C2H7N4SBr [P-1, triclinic] by r2SCAN+rVV10 => energy offset between the first and second valence bands 0.08 eV
HoTb2Rb3Te6 [C2/m, monoclinic] by r2SCAN+rVV10 => formation energy per atom -1.65 eV atom⁻¹
PuCaBaO6 [P-31c, trigonal] by r2SCAN shifted to the HSE06 gap => long-wavelength refractive index 2.04, high-frequency dielectric constant 4.15, RI at 589 nm 2.15, static electronic birefringence 0.070, birefringence at 589 nm 0.077, energy at which direct absorption first reaches 1 per micrometre 2.50 eV
PtPdNi [Cmcm, orthorhombic] by DFT (r2SCAN) => hyperbolic bandwidth 0.00 eV, interband ε2 averaged over 800–2500 nm 60
PdAgO2 [I4_122, tetragonal] by DFT (r2SCAN) => computed minimum direct band gap 0.26 eV
RuFe2Mn [I4/mmm, tetragonal] by DFT (r2SCAN) => net magnetization 0.63 Bohr magnetons per atom
Y3Ga4Ge2 [P-62m] by DFT (r2SCAN) => R(450 nm) 59 %, R(550 nm) 55 %, R(633 nm) 62 %, R(650 nm) 63 %
C13H9BrF3N [P2_1/m, monoclinic] by hybrid DFT (HSE06) => computed VBM–CBM gap 3.67 eV
Sm3Ti3O8Se2 [P21/m] by r2SCAN+U => n-type DOS effective mass 2.5 m₀, CB effective density of states at 300 K 9.8e+19 per cm³, energy difference from the first conduction band to the next with the same spin 0.20 eV, hole effective mass mp* 16 m₀, m*_DOS,h 15 m₀, valence band effective density of states Nv at 300 K 1.5e+21 per cm³
Pt2CoFe [P4/mmm, tetragonal] by DFT (r2SCAN) => electric field gradient Vzz at Fe -1.81 ×10²¹ V/m², electric field gradient asymmetry η at the iron nucleus 0.00, electric field gradient Vzz at Co -4.37 ×10²¹ V/m², electric field gradient asymmetry η at the cobalt nucleus 0.00, Co NQCC (absolute value) 44.4 MHz, highest NQR transition frequency for Co 9.52 MHz
CaH2Br2 [P-1] by DFT (r2SCAN) => atomic volume 21.9 Å³/atom
Mo2GaInO8 [P-3m1, trigonal] by r2SCAN+U shifted to the HSE06 gap => RI at 589 nm (polarization ⊥ c) 2.08, refractive index along the c axis at 589 nm 2.09